Computed values

Calculations on B_Sn in rutile SnO2 (charge state -1, off-site B (interstitial–vacancy-like), free-carrier scattering neglected, defect concentration 1×10²⁰ cm⁻³, directionally averaged) with PBEsol (partly with r2SCAN force constants) + T-matrix and Boltzmann transport (remark: the same calculation in r2SCAN missed its lab check on dopants that give free carriers; the defect's scattering is probably a little low) yield a phonon thermal conductivity degradation (T = 300 K) of 41 % and an additional thermal resistivity at room temperature of 18 m K/kW. Calculations on Zn_i in diamond (C) (q = -1, 1 unpaired spin, defect density 1e20 cm⁻³, without phonon-carrier scattering) with HSE06 (partly with r2SCAN force constants) + T-matrix and Boltzmann transport (remark: the same calculation in r2SCAN missed its lab check on dopants that give free carriers; leaves out scattering by the defect's spin or reorientation; from a small supercell, whose images affect the defect strongly) yield a phonon thermal conductivity degradation (T = 300 K) of 81 % and an additional thermal resistivity at room temperature of 1.6 m K/kW. Calculations on P_N in β-Si3N4 (6h N site, charge +1, 1 unpaired electron, no free-carrier scattering, 1e20 defects/cm³, averaged over directions) with r2SCAN + T-matrix and Boltzmann transport (remark: this method missed its lab check on dopants that give free carriers; the defect's scattering is probably a little low; leaves out scattering by the defect's spin or reorientation; this method makes the pure crystal's conductivity far too high; a defect's relative effect may be much too large) yield a phonon thermal conductivity degradation (T = 300 K) of 62 %. Calculations on Pt_C in 4H-SiC (polytype 4H, cubic (k) C site, charge state +2, N_def = 1E20 cm^-3, direction-averaged, carrier scattering of phonons omitted) with HSE06 (partly with r2SCAN force constants) + T-matrix and Boltzmann transport (remark: the same calculation in r2SCAN missed its lab check on dopants that give free carriers; the defect's scattering is probably a little low; from a small supercell, whose images affect the defect strongly) yield a phonon thermal conductivity degradation (T = 300 K) of 75 % and an additional thermal resistivity at room temperature of 6.2 m K/kW. Calculations on Fe_B in c-BN (net charge +1 per defect, number density 1 x 10^20/cm^3, scattering by free charge carriers excluded) with r2SCAN + T-matrix and Boltzmann transport (remark: this method missed its lab check on dopants that give free carriers; the defect's scattering is probably a little low) yield a phonon thermal conductivity degradation (T = 300 K) of 55 % and an additional thermal resistivity at room temperature of 1.5 m K/kW. With HSE06 (partly with r2SCAN force constants) + T-matrix and Boltzmann transport, we obtain for H_i in corundum-type Ga2O3 (+1 charge state, 1 × 10²⁰ defects per cm³, excluding scattering by free carriers, isotropic average) (remark: the same calculation in r2SCAN missed its lab check on dopants that give free carriers; the defect's scattering is probably a little low) a phonon thermal conductivity degradation (T = 300 K) of 5.7 % and an additional thermal resistivity at room temperature of 4.1 m K/kW. Calculations on H on O's site in alpha-Al2O3 (R-3c) (charge -1, H relaxed off the site, like an interstitial beside a vacancy, no free-carrier scattering, 1e20 defects/cm³, averaged over directions) with PBEsol (partly with r2SCAN force constants) + T-matrix and Boltzmann transport (remark: the same calculation in r2SCAN missed its lab check on dopants that give free carriers; the defect's scattering is probably a little low) yield a phonon thermal conductivity degradation (T = 300 K) of 23 % and an additional thermal resistivity at room temperature of 8.3 m K/kW. With r2SCAN + T-matrix and Boltzmann transport, we obtain for Ag_Si in Si (net charge +1 per defect, number density 1 x 10^20/cm^3, scattering by free charge carriers excluded) (remark: this method missed its lab check on dopants that give free carriers; may not be converged in the phonon mesh; rough, as its electronic state depends on the k-points; sensitive to a small gap between the defect's levels) a phonon thermal conductivity degradation (T = 300 K) of 75 % and an additional thermal resistivity at room temperature of 19 m K/kW. Calculations on S_O in monoclinic HfO2 (neutral defect at a three-coordinate O site, S displaced from the site on relaxation, 1×10²⁰ defects per cm³, isotropic average) with r2SCAN + T-matrix and Boltzmann transport (remark: this method missed its lab check; the host's anharmonic force constants fit less well than usual) yield a phonon thermal conductivity degradation (T = 300 K) of 15 % and an additional thermal resistivity at room temperature of 14 m K/kW. With r2SCAN + T-matrix and Boltzmann transport, we obtain for O_Sb in AlSb (defect charge -1, O in a relaxed off-site position, scattering by free carriers excluded, 1e20 defects per cm³) (remark: this method missed its lab check on dopants that give free carriers; the defect's scattering is probably a little low) a phonon thermal conductivity degradation (T = 300 K) of 82 % and an additional thermal resistivity at room temperature of 74 m K/kW. With HSE06 (partly with r2SCAN force constants) + T-matrix and Boltzmann transport, we obtain for Ca_Ge in zinc-blende GeSi (ordered approximant, charge state q = -2, with Ca off-centering, 1 x 10^20 defects per cm³, electron–phonon scattering not included) (remark: the same calculation in r2SCAN missed its lab check on dopants that give free carriers; from a small supercell, whose images affect the defect strongly; the real, disordered material conducts heat much less well) a phonon thermal conductivity degradation (T = 300 K) of 76 % and an additional thermal resistivity at room temperature of 23 m K/kW. Calculations on Zn_i in GaN (+2 charge state, 1 × 10²⁰ defects per cm³, excluding scattering by free carriers, isotropic average) with PBEsol (partly with r2SCAN force constants) + T-matrix and Boltzmann transport (remark: the same calculation in r2SCAN missed its lab check on dopants that give free carriers; the defect's scattering is probably a little low) yield a phonon thermal conductivity degradation (T = 300 K) of 58 % and an additional thermal resistivity at room temperature of 6.2 m K/kW. With r2SCAN + T-matrix and Boltzmann transport, we obtain for Mo on B's site in zinc-blende BP (F-43m) (charge +1, 2 unpaired electrons, no free-carrier scattering, 1e20 defects/cm³) (remark: this method missed its lab check on dopants that give free carriers; leaves out scattering by the defect's spin or reorientation) a phonon thermal conductivity degradation (T = 300 K) of 73 % and an additional thermal resistivity at room temperature of 5.8 m K/kW. With HSE06 (partly with r2SCAN force constants) + T-matrix and Boltzmann transport, we obtain for S on O's site in wurtzite BeO (P63mc) (neutral, 1e20 defects/cm³, averaged over directions) (remark: the same calculation in r2SCAN missed its lab check) a phonon thermal conductivity degradation (T = 300 K) of 41 % and an additional thermal resistivity at room temperature of 1.8 m K/kW. With HSE06 (partly with r2SCAN force constants) + T-matrix and Boltzmann transport, we obtain for Gd_In in InP (defect conc. 1E20/cm³, charge 0) (remark: the same calculation in r2SCAN missed its lab check) a phonon thermal conductivity degradation (T = 300 K) of 63 % and an additional thermal resistivity at room temperature of 23 m K/kW. With r2SCAN + T-matrix and Boltzmann transport, we obtain for Se_O in ZnO (isotropic average, with 1e20 neutral defects per cm³) (remark: this method missed its lab check) a phonon thermal conductivity degradation (T = 300 K) of 34 % and an additional thermal resistivity at room temperature of 11 m K/kW.